1. a free-standing (101) film of 8 cation layers cut from polar orthorhombic (Pca21) ZrO2, polar axis c, at -3% biaxial strain, with 1 × (OH⁻ added on the positive face and H⁺ added on the negative face) per 35 Å² cell: PBEsol on r2SCAN+rVV10 geometries (remark: not checked against measurements; sensitive to the arrangement of H) E$_{vac}$ at the face with positive polarisation charge referenced to E$_{vac}$ at the face with negative polarisation charge -0.08 eV
2. unsupported 2-cation-layer (001) slab cleaved from ferroelectric o-Hf$_{0.5}$Zr$_{0.5}$O$_2$ (Pca21), c-axis polarization, alternating hafnium and zirconium planes, uptake of 2 H$_2$O per face, negative face gaining 1 H⁺ from the positive face, both per 26 Å² cell: r2SCAN+rVV10 (remark: not checked against measurements; sensitive to the arrangement of H) E$_{vac}$ at the face with positive polarisation charge referenced to E$_{vac}$ at the face with negative polarisation charge -0.18 eV
3. a free-standing (001) film of 6 cation layers cut from polar orthorhombic (Pca21) HfO2, polar axis c, with 2 HF taken up on each face per 26 Å² cell, faces named by its polarization as cut: LDA on r2SCAN+rVV10 geometries (remark: not checked against measurements; the film left that phase as it relaxed, and what it became depends on the search; sensitive to the arrangement of H) E$_{vac}$ at the face with positive polarisation charge referenced to E$_{vac}$ at the face with negative polarisation charge 0.35 eV